DFT results

At the r2SCAN level, Y2HfRh2 (space group P4/mbm) shows a ratio of absorption cross-section to particle volume for a small sphere suspended in water at wavelengths of 400 to 700 nm of 13 μm²/μm³ and a ratio of absorption cross-section to particle volume for a small sphere suspended in water at wavelengths of 700 to 1350 nm of 5.2 μm²/μm³.
According to r2SCAN, tetragonal PdRh4Hf5 (space group P4/mmm) has a ratio of absorption cross-section to particle volume for a small sphere suspended in water at wavelengths of 400 to 700 nm of 24 μm²/μm³ and a ratio of absorption cross-section to particle volume for a small sphere suspended in water at wavelengths of 700 to 1350 nm of 5.2 μm²/μm³.
At the r2SCAN level, PbIr2O6 (space group P-31m) shows a ratio of absorption cross-section to particle volume for a small sphere suspended in water at wavelengths of 400 to 700 nm of 16 μm²/μm³ and a ratio of absorption cross-section to particle volume for a small sphere suspended in water at wavelengths of 700 to 1350 nm of 20 μm²/μm³.
At the r2SCAN+rVV10 level, Sn3Se2S (space group Immm) shows a ratio of absorption cross-section to particle volume for a small sphere suspended in water at wavelengths of 400 to 700 nm of 8.3 μm²/μm³ and a ratio of absorption cross-section to particle volume for a small sphere suspended in water at wavelengths of 700 to 1350 nm of 2.3 μm²/μm³.
At the r2SCAN level, tetragonal CuIr2B2 (space group I4/mmm) shows a ratio of absorption cross-section to particle volume for a small sphere suspended in water at wavelengths of 400 to 700 nm of 9.8 μm²/μm³ and a ratio of absorption cross-section to particle volume for a small sphere suspended in water at wavelengths of 700 to 1350 nm of 5.5 μm²/μm³.
At the r2SCAN level, Ta2NiIr (space group P4/mmm) shows a ratio of absorption cross-section to particle volume for a small sphere suspended in water at wavelengths of 400 to 700 nm of 11 μm²/μm³ and a ratio of absorption cross-section to particle volume for a small sphere suspended in water at wavelengths of 700 to 1350 nm of 4.7 μm²/μm³.
According to r2SCAN, Ba2PtCu6Ga (space group R-3m) has a ratio of absorption cross-section to particle volume for a small sphere suspended in water at wavelengths of 400 to 700 nm of 24 μm²/μm³ and a ratio of absorption cross-section to particle volume for a small sphere suspended in water at wavelengths of 700 to 1350 nm of 5.7 μm²/μm³.
According to r2SCAN, monoclinic SnZn2Au (space group Cm) has a ratio of absorption cross-section to particle volume for a small sphere suspended in water at wavelengths of 400 to 700 nm of 11 μm²/μm³ and a ratio of absorption cross-section to particle volume for a small sphere suspended in water at wavelengths of 700 to 1350 nm of 2.7 μm²/μm³.
At the r2SCAN level, ThGe2 (space group Cmmm) shows a ratio of absorption cross-section to particle volume for a small sphere suspended in water at wavelengths of 400 to 700 nm of 13 μm²/μm³ and a ratio of absorption cross-section to particle volume for a small sphere suspended in water at wavelengths of 700 to 1350 nm of 5.1 μm²/μm³.
According to r2SCAN, TiNbVZn (space group P4mm) has a ratio of absorption cross-section to particle volume for a small sphere suspended in water at wavelengths of 400 to 700 nm of 11 μm²/μm³ and a ratio of absorption cross-section to particle volume for a small sphere suspended in water at wavelengths of 700 to 1350 nm of 4.8 μm²/μm³.
At the r2SCAN level, tetragonal Sn6Au4Sr (space group I-42m) shows a ratio of absorption cross-section to particle volume for a small sphere suspended in water at wavelengths of 400 to 700 nm of 13 μm²/μm³ and a ratio of absorption cross-section to particle volume for a small sphere suspended in water at wavelengths of 700 to 1350 nm of 3.3 μm²/μm³.
At the r2SCAN level, orthorhombic Y4GeSi3 (space group Pmm2) shows a ratio of absorption cross-section to particle volume for a small sphere suspended in water at wavelengths of 400 to 700 nm of 12 μm²/μm³ and a ratio of absorption cross-section to particle volume for a small sphere suspended in water at wavelengths of 700 to 1350 nm of 7.5 μm²/μm³.
According to r2SCAN, Sc4RuPt3 (space group I4/mmm) has a ratio of absorption cross-section to particle volume for a small sphere suspended in water at wavelengths of 400 to 700 nm of 24 μm²/μm³ and a ratio of absorption cross-section to particle volume for a small sphere suspended in water at wavelengths of 700 to 1350 nm of 5.4 μm²/μm³.
At the r2SCAN level, tetragonal In2ZnMg3 (space group P4/mmm) shows a ratio of absorption cross-section to particle volume for a small sphere suspended in water at wavelengths of 400 to 700 nm of 6.0 μm²/μm³ and a ratio of absorption cross-section to particle volume for a small sphere suspended in water at wavelengths of 700 to 1350 nm of 2.4 μm²/μm³.
According to r2SCAN, cubic RhCr3 (space group Pm-3n) has a ratio of absorption cross-section to particle volume for a small sphere suspended in water at wavelengths of 400 to 700 nm of 9.6 μm²/μm³ and a ratio of absorption cross-section to particle volume for a small sphere suspended in water at wavelengths of 700 to 1350 nm of 3.6 μm²/μm³.
At the r2SCAN level, orthorhombic ZnCaSi2 (space group Cmcm) shows a ratio of absorption cross-section to particle volume for a small sphere suspended in water at wavelengths of 400 to 700 nm of 15 μm²/μm³ and a ratio of absorption cross-section to particle volume for a small sphere suspended in water at wavelengths of 700 to 1350 nm of 4.6 μm²/μm³.
At the r2SCAN level, trigonal Al2Ga2YLa (space group P-3m1) shows a ratio of absorption cross-section to particle volume for a small sphere suspended in water at wavelengths of 400 to 700 nm of 14 μm²/μm³ and a ratio of absorption cross-section to particle volume for a small sphere suspended in water at wavelengths of 700 to 1350 nm of 6.1 μm²/μm³.
According to r2SCAN, Y3Tl5 (space group Cmcm) has a ratio of absorption cross-section to particle volume for a small sphere suspended in water at wavelengths of 400 to 700 nm of 15 μm²/μm³ and a ratio of absorption cross-section to particle volume for a small sphere suspended in water at wavelengths of 700 to 1350 nm of 4.3 μm²/μm³.
At the r2SCAN+rVV10 level, monoclinic PdCo2Se6 (space group C2/m) shows a ratio of absorption cross-section to particle volume for a small sphere suspended in water at wavelengths of 400 to 700 nm of 15 μm²/μm³ and a ratio of absorption cross-section to particle volume for a small sphere suspended in water at wavelengths of 700 to 1350 nm of 5.4 μm²/μm³.
At the r2SCAN level, tetragonal Ni9Ge2Sb (space group P4/mmm) shows a ratio of absorption cross-section to particle volume for a small sphere suspended in water at wavelengths of 400 to 700 nm of 19 μm²/μm³ and a ratio of absorption cross-section to particle volume for a small sphere suspended in water at wavelengths of 700 to 1350 nm of 2.5 μm²/μm³.
According to r2SCAN, tetragonal Ga2AuPdBa (space group P4/nmm) has a ratio of absorption cross-section to particle volume for a small sphere suspended in water at wavelengths of 400 to 700 nm of 28 μm²/μm³ and a ratio of absorption cross-section to particle volume for a small sphere suspended in water at wavelengths of 700 to 1350 nm of 4.4 μm²/μm³.
According to r2SCAN, Zr2V3W (space group R-3m) has a ratio of absorption cross-section to particle volume for a small sphere suspended in water at wavelengths of 400 to 700 nm of 10 μm²/μm³ and a ratio of absorption cross-section to particle volume for a small sphere suspended in water at wavelengths of 700 to 1350 nm of 3.9 μm²/μm³.
According to r2SCAN, tetragonal Eu2Li6P5 (space group I4/mmm) has a ratio of absorption cross-section to particle volume for a small sphere suspended in water at wavelengths of 400 to 700 nm of 8.1 μm²/μm³ and a ratio of absorption cross-section to particle volume for a small sphere suspended in water at wavelengths of 700 to 1350 nm of 6.3 μm²/μm³.
At the r2SCAN level, Sr4CaB3N6 (space group Im-3m) shows a ratio of absorption cross-section to particle volume for a small sphere suspended in water at wavelengths of 400 to 700 nm of 2.7 μm²/μm³ and a ratio of absorption cross-section to particle volume for a small sphere suspended in water at wavelengths of 700 to 1350 nm of 17 μm²/μm³.
At the r2SCAN level, orthorhombic NiMgSi3 (space group Cmmm) shows a ratio of absorption cross-section to particle volume for a small sphere suspended in water at wavelengths of 400 to 700 nm of 13 μm²/μm³ and a ratio of absorption cross-section to particle volume for a small sphere suspended in water at wavelengths of 700 to 1350 nm of 5.6 μm²/μm³.
According to r2SCAN, monoclinic Sc4AuSeS2 (space group P2/m) has a ratio of absorption cross-section to particle volume for a small sphere suspended in water at wavelengths of 400 to 700 nm of 33 μm²/μm³ and a ratio of absorption cross-section to particle volume for a small sphere suspended in water at wavelengths of 700 to 1350 nm of 8.0 μm²/μm³.
According to r2SCAN, tetragonal Mo2WV (space group P4/mmm) has a ratio of absorption cross-section to particle volume for a small sphere suspended in water at wavelengths of 400 to 700 nm of 11 μm²/μm³ and a ratio of absorption cross-section to particle volume for a small sphere suspended in water at wavelengths of 700 to 1350 nm of 4.0 μm²/μm³.
According to r2SCAN+rVV10, orthorhombic Bi3Mg7N2 (space group Cmmm) has a ratio of absorption cross-section to particle volume for a small sphere suspended in water at wavelengths of 400 to 700 nm of 7.8 μm²/μm³ and a ratio of absorption cross-section to particle volume for a small sphere suspended in water at wavelengths of 700 to 1350 nm of 7.5 μm²/μm³.
According to r2SCAN, tetragonal AgPdHf (space group P4/nmm) has a ratio of absorption cross-section to particle volume for a small sphere suspended in water at wavelengths of 400 to 700 nm of 12 μm²/μm³ and a ratio of absorption cross-section to particle volume for a small sphere suspended in water at wavelengths of 700 to 1350 nm of 6.8 μm²/μm³.
At the r2SCAN level, monoclinic CuCeBaS4 (space group P2_1/m) shows a ratio of absorption cross-section to particle volume for a small sphere suspended in water at wavelengths of 400 to 700 nm of 19 μm²/μm³ and a ratio of absorption cross-section to particle volume for a small sphere suspended in water at wavelengths of 700 to 1350 nm of 7.2 μm²/μm³.
At the r2SCAN level, tetragonal Sc2Ge (space group P4/nmm) shows a ratio of absorption cross-section to particle volume for a small sphere suspended in water at wavelengths of 400 to 700 nm of 15 μm²/μm³ and a ratio of absorption cross-section to particle volume for a small sphere suspended in water at wavelengths of 700 to 1350 nm of 4.4 μm²/μm³.
According to r2SCAN, ZrGaAl (space group Pnma) has a ratio of absorption cross-section to particle volume for a small sphere suspended in water at wavelengths of 400 to 700 nm of 11 μm²/μm³ and a ratio of absorption cross-section to particle volume for a small sphere suspended in water at wavelengths of 700 to 1350 nm of 4.3 μm²/μm³.